DFT results

monoclinic cadmium metaphosphate (C2/c); DFT (r2SCAN); minimum phosphorus–oxygen bond distance d_min 1.47 Å; minimum cadmium–oxygen bond distance d_min 2.20 Å